DFT results

[r2SCAN on HSE06 geometries] wurtzite aluminium nitride (P63mc), pair made of Zn incorporated on the Al sublattice and the H interstitial (Zn_Al–H_i), charge +1, spin 1/2, about Cs symmetry, nucleus: Zn with 1 H at 1.85 Å, 3 N at 1.89 to 2.04 Å and 2 Al at 2.62 to 2.63 Å, part of the defect, 2.04 Å from the atom with the most spin: quadrupole coupling eQVzz/h of ⁶⁷Zn = -43.9 MHz, net spin on the atom (in its Voronoi cell) = 0.062 electrons
[DD-PBE0 on HSE06 geometries] InGaZnO4 (P2/m), Zn on Ga's site next to a vacancy of O, Ga and Zn ordered in rows, charge 0, spin 1/2, on the O site with 2 Ga and 2 Zn at a mean 1.99 Å, about Cs symmetry, nucleus: Zn with 4 O at 1.97 to 2.12 Å, part of the defect, 3.35 Å from the atom with the most spin (remark: this charge is never the stable one): quadrupole coupling eQVzz/h of ⁶⁷Zn = 37.3 MHz, net spin on the atom (in its Voronoi cell) = 0.121 electrons
[DD-PBE0 on HSE06 geometries] diamond cubic elemental silicon (Fd-3m), pair made of a substitutional Zn atom and the Li interstitial (Zn_Si–Li_i), charge 0, spin 1/2, about C1 symmetry, nucleus: Zn with 4 Si at 2.31 to 2.50 Å and 1 Li at 2.38 Å, part of the defect, 2.5 Å from the atom with the most spin (remark: probably depends on the cell's size): quadrupole coupling eQVzz/h of ⁶⁷Zn = 26.1 MHz, net spin on the atom (in its Voronoi cell) = 0.073 electrons
[DD-PBE0 on HSE06 geometries] wurtzite ZnO (P63mc), Cu on Zn's site next to a vacancy of O, charge 0, spin 1/2, about Cs symmetry, nucleus: Zn with 3 O at 2.00 to 2.01 Å, 2.99 Å from the atom with the most spin (remark: this charge is never the stable one): quadrupole coupling eQVzz/h of ⁶⁷Zn = 5.07 MHz, net spin on the atom (in its Voronoi cell) = 0.000 electrons
[PBEsol on HSE06 geometries] beta-gallium sesquioxide (C2/m), pair made of Fe incorporated on the Ga sublattice and Zn incorporated on the Ga sublattice (Fe_Ga–Zn_Ga), charge +1, spin 3/2, on the Ga site with 4 O at a mean 1.84 Å and the Ga site with 6 O at a mean 2.00 Å, about C1 symmetry, nucleus: Zn with 4 O at 1.88 to 2.07 Å, part of the defect, 3.43 Å from the atom with the most spin (remark: the ground state is unsure): quadrupole coupling eQVzz/h of ⁶⁷Zn = 31.9 MHz, net spin on the atom (in its Voronoi cell) = 0.024 electrons
[PBEsol on HSE06 geometries] bixbyite diindium trioxide, pair made of Zn incorporated on the In sublattice and Zn incorporated on the In sublattice (Zn_In–Zn_In), charge -1, spin 1/2, on the In site with 6 O at a mean 2.18 Å and the In site with 6 O at a mean 2.19 Å, about C1 symmetry, nucleus: Zn with 5 O at 2.05 to 2.16 Å, part of the defect, 2.58 Å from the atom with the most spin (remark: this charge is never the stable one): quadrupole coupling eQVzz/h of ⁶⁷Zn = 17.4 MHz, net spin on the atom (in its Voronoi cell) = 0.016 electrons
[DD-PBE0 on HSE06 geometries] corundum (aluminum(III) oxide), pair made of N incorporated on the O sublattice and Zn incorporated on the Al sublattice (N_O–Zn_Al), charge -1, spin 1/2, about C1 symmetry, nucleus: Zn with 5 O at 1.94 to 2.19 Å and 1 N at 2.20 Å, part of the defect, 2.2 Å from the atom with the most spin: quadrupole coupling eQVzz/h of ⁶⁷Zn = 14.2 MHz, net spin on the atom (in its Voronoi cell) = 0.039 electrons
[r2SCAN on HSE06 geometries] rutile germanium(IV) oxide, Zn incorporated on the Ge sublattice (Zn_Ge), charge -1, spin 1/2, about D2h symmetry, nucleus: Zn with 6 O at 1.95 to 2.02 Å, part of the defect and with the most spin: quadrupole coupling eQVzz/h of ⁶⁷Zn = -37.6 MHz, net spin on the atom (in its Voronoi cell) = 0.188 electrons